near-interface O vacancy complexed with 2 H atoms at o-Hf0.5Zr0.5O2(100)/a-SiO2, 0.6 Å into the a-SiO2 from interface 1 by TASK (remark: one site in one model; the passivant doesn't stay bonded at the defect; includes a wider rearrangement of the stack; the same calculation in HSE06 missed its lab check) => thermodynamic transition level (+4/+2) with respect to the valence band maximum of orthorhombic Hf0.5Zr0.5O2 2.76 eV
O vacancy near the interface of orthorhombic Hf0.5Zr0.5O2(100) on amorphous Al2O3, a-Al2O3 side, 2.9 Å from interface 2, site with 3 Al nearest neighbors by TASK (remark: one site in one model; one charge is only metastable; the glass itself may hold the carrier; a lower structure may be missing; the same calculation in HSE06 missed its lab check) => thermodynamic transition level (+2/+1) with respect to the valence band maximum of orthorhombic Hf0.5Zr0.5O2 5.81 eV